DFT results

r2SCAN+U run on GaCrNbO6 (P42nm) finished: magnetisation μ0M = 0.25 T
DFT-r2SCAN run on Sr2Pd3InGe4 (P-4m2) finished: avg. Bader charge (Sr) = 1.40 e, avg. Bader charge (Pd) = -0.74 e, avg. Bader charge (In) = 0.30 e, avg. Bader charge (Ge) = -0.22 e
r2SCAN with spin–orbit coupling run on InCoCl6 (C2) finished: spin splitting of the valence band = 4 meV, conduction-electron spin splitting = 0.00 meV
DFT-r2SCAN run on HgCu2SiSe2S2 (Fmm2) finished: elastic constant C44 = 34.7 GPa, elastic constant C55 = 35.4 GPa, elastic constant C66 = 17.4 GPa